The recoil ejection of H from the surface of amorphous SiO2 with 2.1 OSiMe3 and 2.1 OH per nm² (kick along the outward normal to the H atom, which has 1 H-C bond to the surface and is outermost, 1.45 nm² cell at 0 K) was studied in DFT (r2SCAN) (remark: not checked against measurements; a learned potential made the glass), where its unrelaxed removal energy of neutral H (all atoms fixed) equals 4.80 eV.